First-principles data

According to hybrid DFT (HSE06), the (11-20) surface of Ir2CoPt (space group R3m) (5.4 Å film) has a calculated band gap of 0.0 eV.
According to hybrid DFT (HSE06), a SnHg3Se4(010) slab (space group Pmn21) (slab thickness = 15.0 Å) has a calculated band gap of 1.4 eV.
According to HISS+SOC, the (100) surface of BaMoO4 (barium molybdate) (space group P21/m) (slab thickness = 13.8 Å) has a calculated band gap of 6.5 eV. In experiments on bulk BaMoO4 (scheelite, I41/a), the optical gap is 4.5 eV (powder, ball-milled 5 h at 500 rpm, crystallite size 24 nm, UV-Vis absorption).
At the r²SCAN+rVV10 level, a CoNi2Te2(110) slab (space group Ibam) (slab thickness = 10.3 Å) shows a calculated band gap of 0.0 eV.
According to DFT (r2SCAN), a Ca4PBr5(010) slab (space group C2/m) (slab thickness = 6.2 Å) has a calculated band gap of 1.4 eV.
According to hybrid DFT (HSE06), Nb2VWC3 (space group R3m) has a calculated band gap of 0.0 eV.
At the HSE12s level, La2CoNiO6 (space group R-3) shows a calculated band gap of 1.1 eV.
At the HSE03 level, a FeB-type zirconium monosilicide(110) slab (slab thickness = 5.0 Å) shows a calculated band gap of 0.0 eV. In the lab, bulk ZrSi (B27, Pnma) shows a band gap of 0 eV (metallic, no gap).
According to hybrid DFT (HSE06), Cs2RbCr3Se6 (space group Cm) has a calculated band gap of 1.7 eV.
According to hybrid DFT (HSE06), an AuSnBi2(100) slab (space group Pmmn) (slab thickness = 5.9 Å) has a calculated band gap of 0.0 eV.
At the DFT (PBEsol) level, In2AlAsSb2 (space group I-4m2) (remark: doubtful: the gap is so narrow that the bands may be crossed or inverted) shows a calculated band gap of 0.0 eV.
At the hybrid DFT (HSE06) level, Sc6RhAs2 (space group P-62m) shows a calculated band gap of 0.0 eV.